| crystal | system | method | remark | result |
|---|---|---|---|---|
| the reaction HCOOH* → HCOO* + H* on Ru(0001) precovered with 5.9 CO per nm² | 1.02 nm² cell | RPBE//rev-vdW-DF2 | the reactant is unbound in this method, so this means little | activation barrier from the adsorbed reactant 0.14 eV |
| the reaction CH3NH* → CH3* + NH* on Al/Ru-terminated RuAl(110) | - | r2SCAN+rVV10//rev-vdW-DF2 | the same calculation in rev-vdW-DF2 missed its lab check; the slab's lower magnetic state isn't used | activation barrier from the adsorbed reactant 1.35 eV |
| Mo(N(CH3)2)4(ads) → Mo(CH3NCH2)(N(CH3)2)3(ads) + H(ads) on the Mo(321) surface precovered with 5.4 CH3 per nm² | slab area 1.67 × 10⁻¹⁴ cm² per cell | RPBE//rev-vdW-DF2 | the layer rearranges into a higher form than its reference, and a lower one may exist; the search may have missed a lower arrangement of the layer; the reactant is unbound in this method, so this means little | activation barrier from the adsorbed reactant 0.63 eV |
| elementary step SiH3CH3* → SiH2CH3* + H* on the Ni/Si-terminated NiSi(111) surface precovered by 1.9 acac nm⁻² | 1.54 nm² cell, acac: acetylacetonate | optB88-vdW//rev-vdW-DF2 | the same calculation in rev-vdW-DF2 missed its lab check on clean surfaces' barriers | activation barrier from the adsorbed reactant 0.32 eV; reverse activation barrier from the separately adsorbed products 1.19 eV; energy of the transition state relative to the gas-phase reactant -0.19 eV |
| the reaction Al(CH3)2Cl* → Al(CH3)2* + Cl* on Al-terminated Al3Ti(110) precovered with 3.6 N(CH3)2 per nm² | 1.4 nm² cell | optB88-vdW//rev-vdW-DF2 | the same calculation in rev-vdW-DF2 missed its lab check on clean surfaces' barriers; an adsorbed state may be short-lived; the layer rearranges into a higher form than its reference, and a lower one may exist | activation barrier from the adsorbed reactant 0.36 eV |
| SiH3Cl(ads) → SiH2Cl(ads) + H(ads) on Si-terminated TaSi2(10-12), N(CH3)2-precovered at 3.9 nm⁻² | slab area 1.53 × 10⁻¹⁴ cm² per cell | rev-vdW-DF2 | this method missed its lab check on clean surfaces' barriers; a pose with a barely broken bond is lower; an adsorbed state may be short-lived; the saddle has no imaginary mode on a rigid slab; the layer rearranges into a higher form than its reference, and a lower one may exist | activation barrier from the adsorbed reactant 0.13 eV |
| reaction Ta((CH3)3CN)(HN(CH3)2)(NH2)* → Ta((CH3)3CN)(NH2)* + HN(CH3)2* on N-terminated ε-TaN(10-11) | - | RPBE//rev-vdW-DF2 | the saddle is mainly another motion than the bond's breaking | activation barrier from the adsorbed reactant 1.20 eV |
| the reaction IrCp(CO)2* → Ir(cyclo[CCHCHCHCH])(CO)2* + H* on Ir(111) precovered with 5.6 CO per nm² | 1.61 nm² cell | RPBE//rev-vdW-DF2 | an adsorbate's ring lies on the surface, and has nearly left its metal; the reactant is unbound in this method, so this means little | activation barrier from the adsorbed reactant 0.61 eV |
| reaction Rh(acac)(cod)* → Rh(cyclo[CH2CH2CHCHCH2CHCHCH])(acac)* + H* on Rh(211) precovered with 1.1 acac per nm² | 1.78 nm² cell, acac: acetylacetonate, cod: 1,5-cyclooctadiene | rev-vdW-DF2 | this method missed its lab check on clean surfaces' barriers | activation barrier from the adsorbed reactant 0.50 eV; energy of the transition state relative to the gas-phase reactant -2.99 eV |
| CHC(C)NCCHN(ads) → CHC(C)N(ads) + CCHN(ads) on mixed-terminated (Co/Si) CoSi2(110) | - | r2SCAN+rVV10//rev-vdW-DF2 | the same calculation in rev-vdW-DF2 missed its lab check | activation barrier from the adsorbed reactant 0.89 eV |
| reaction Cu(hfac)* → Cu* + hfac* on Al/Cu-terminated η2-CuAl(001) (axes b < c < a) | hfac: hexafluoroacetylacetonate | r2SCAN+rVV10//rev-vdW-DF2 | the same calculation in rev-vdW-DF2 missed its lab check | activation barrier from the adsorbed reactant 1.15 eV |
| reaction Ni(dmap)2* → Ni(CH3N(CH3)CH2C(CH3)O)(dmap)* + H* on Al/Ni-terminated NiAl(110) precovered with 2.4 CH3 per nm² | 1.64 nm² cell, dmap: 1-dimethylamino-2-propoxide | r2SCAN+rVV10//rev-vdW-DF2 | the same calculation in rev-vdW-DF2 missed its lab check on clean surfaces' barriers | activation barrier from the adsorbed reactant 1.26 eV; energy of the transition state less that on the clean surface, both relative to the gas 0.04 eV |
| Mo(HBr)(NH)Br3_ads → Mo(NH)Br3_ads + HBr_ads on Mo2N(001) (β phase, Mo/N surface termination) | - | RPBE//rev-vdW-DF2 | - | activation barrier from the adsorbed reactant 0.97 eV |
| reaction Zr(CH3CH(CH2)CH3)I3* → Zr(CH3C(CH2)CH3)I3* + H* on Al-terminated D023-ZrAl3(110) | - | optB88-vdW//rev-vdW-DF2 | the same calculation in rev-vdW-DF2 missed its lab check; the barrier may be too low, as DFT didn't follow the whole path | activation barrier from the adsorbed reactant 0.54 eV |
| elementary step CCHCH2CHCCHCHC* + * → CCHCHCHCCHCHC* + H* on Pt(111) | - | optB88-vdW//rev-vdW-DF2 | the same calculation in rev-vdW-DF2 missed its lab check | activation barrier from the adsorbed reactant 1.11 eV |
| splitting of Al(CH3)2Cl* into Al(CH3)Cl* and CH3* on the aluminum-terminated (001) face of theta-CuAl2 after preadsorption of 8.2 chlorine atoms per square nanometer | slab area 1.46 × 10⁻¹⁴ cm² per cell | RPBE//rev-vdW-DF2 | the surface itself rearranges; the layer rearranges into a higher form than its reference, and a lower one may exist; only an estimate, as no saddle converged; the reactant is unbound in this method, so this means little | activation barrier from the adsorbed reactant 3.24 eV |
| the reaction HfCp(NH)Cl3* → HfCpCl3* + NH* on Hf/N-terminated HfN(100) | - | optB88-vdW//rev-vdW-DF2 | the same calculation in rev-vdW-DF2 missed its lab check | activation barrier from the adsorbed reactant 2.02 eV |
| surface reaction SiH3Cl_ad → SiH3_ad + Cl_ad on Si-terminated WSi2(112) (tetragonal phase) in the presence of 16.9 coadsorbed F per nm² | slab area 1.24 × 10⁻¹⁴ cm² per cell | RPBE//rev-vdW-DF2 | the surface itself rearranges; the layer has a lower arrangement that the search missed; the layer rearranges into a higher form than its reference, and a lower one may exist; may include a further rebuilding of the surface; the reactant is unbound in this method, so this means little | activation barrier from the adsorbed reactant 5.21 eV |
| elementary step H2O2* + * → OOH* + H* on Co(0001) | - | r2SCAN+rVV10//rev-vdW-DF2 | the same calculation in rev-vdW-DF2 missed its lab check; only an estimate, as no saddle converged; a reactant or product has no intact minimum; further bonds break past the saddle | activation barrier from the adsorbed reactant 0.82 eV; energy of the transition state relative to the gas-phase reactant 0.15 eV |
| dissociation of adsorbed Si2Cl6 into 2 SiCl3* on the Si-terminated (111) surface of C54-TiSi2 precovered with 8.8 CH3 nm⁻² | slab area 1.36 × 10⁻¹⁴ cm² per cell | r2SCAN+rVV10//rev-vdW-DF2 | the same calculation in rev-vdW-DF2 missed its lab check on clean surfaces' barriers; the surface itself rearranges; the layer rearranges into a higher form than its reference, and a lower one may exist; may include a further rebuilding of the surface; only an estimate, as no saddle converged | activation barrier from the adsorbed reactant 4.69 eV; energy of the transition state relative to the gas-phase reactant 4.24 eV |
| formation of Ir(CO)3* and Cl* from IrCl(CO)3* on the Al/Ir-terminated IrAl(110) slab with C2H5 preadsorbed at a surface density of 3.9 nm⁻² | slab area 1.02 × 10⁻¹⁴ cm² per cell | rev-vdW-DF2 | this method missed its lab check on clean surfaces' barriers; the saddle has no imaginary mode on a rigid slab | activation barrier from the adsorbed reactant 0.33 eV |
| bond scission in Al(CH3)2Cl* giving Al(CH3)Cl* and CH3* on the Al-terminated (110) facet of Al3Ta bearing 17.2 Al adatoms per nm² | slab area 1.4 × 10⁻¹⁴ cm² per cell | RPBE//rev-vdW-DF2 | - | activation barrier from the adsorbed reactant 0.43 eV; energy of the transition state relative to the gas-phase reactant 0.25 eV |
| reaction Si3H8* → SiH3SiHSiH3* + H* on Si-terminated MnP-type RhSi(011) (axes b < a < c) precovered with 12.6 Si per nm² | slab area 1.58 × 10⁻¹⁴ cm² per cell | r2SCAN+rVV10//rev-vdW-DF2 | the same calculation in rev-vdW-DF2 missed its lab check on clean surfaces' barriers; the search may have missed a lower arrangement of the layer | activation barrier from the adsorbed reactant 0.18 eV; reverse activation barrier from the separately adsorbed products 1.23 eV; energy of the transition state relative to the gas-phase reactant -0.38 eV |
| the reaction SiHCl3* → SiHCl2* + Cl* on Co/Si-terminated CoSi(100) precovered with 13.7 Si per nm² | 1.17 nm² cell | r2SCAN+rVV10//rev-vdW-DF2 | the same calculation in rev-vdW-DF2 missed its lab check on clean surfaces' barriers; the saddle is mainly another motion than the bond's breaking; the slab's lower magnetic state isn't used | activation barrier from the adsorbed reactant 0.69 eV; reverse activation barrier from the separately adsorbed products 1.76 eV; energy of the transition state relative to the gas-phase reactant 0.24 eV |
| the reaction SiBrCl* → SiBr* + Cl* on Si-terminated ZrSi2(021) (axes c < a < b) | - | rev-vdW-DF2 | this method missed its lab check; the saddle is mainly another motion than the bond's breaking | activation barrier from the adsorbed reactant 0.22 eV |
| the reaction SiH3N(CH3)2* → N(CH3)2* + SiH3* on Si-terminated NiSi2(111) precovered with 15.6 Ni per nm² | 1.15 nm² cell | rev-vdW-DF2 | this method missed its lab check on clean surfaces' barriers | activation barrier from the adsorbed reactant 1.17 eV; energy of the transition state relative to the gas-phase reactant -1.20 eV |
| reaction Pt(CH3)3(Cp)* → Pt(CH3)2(Cp)* + CH3* on Si-terminated PtSi(011) (axes b < a < c) precovered with 5.7 I per nm² | slab area 1.58 × 10⁻¹⁴ cm² per cell | optB88-vdW//rev-vdW-DF2 | the same calculation in rev-vdW-DF2 missed its lab check on clean surfaces' barriers; the surface itself rearranges | activation barrier from the adsorbed reactant 1.13 eV; energy of the transition state relative to the gas-phase reactant 0.54 eV |